{"formula": "Al2In2BAs3P2", "sg": "Cm, no. 8", "xc": "DFT (r2SCAN)", "ΔE_mix vs. Cm In2Al2BP5 and Cm In2Al2BAs5 [meV atom⁻¹]": 15.01}